HSE06 gives a Ca_{Ga} center in wurtzite GaN (charge +1, spin 1, about Cs symmetry, nucleus: Ga with 4 N at 1.94 to 1.95 Å, 4.68 Å from the atom with the most spin, mean of 2 alike) (remark: the sign means little, as η is near 1) a ⁶⁹Ga quadrupole coupling constant of 5.01 MHz and a quadrupolar asymmetry parameter ηQ of 0.95.
r2SCAN on HSE06 geometries gives the Fe_{Ga}–N_{O} complex in beta-Ga2O3 in C2/m (charge +1, spin 5/2, on the Ga site with 6 O at a mean 2.00 Å and the O site with 3 Ga at a mean 1.87 Å, about Cs symmetry, nucleus: Ga with 4 O at 1.83 to 1.86 Å, 3.34 Å from the atom with the most spin, mean of 2 alike) a ⁶⁹Ga quadrupole coupling constant of 15.4 MHz and a net spin within the atom's Voronoi cell of 0.007 electrons.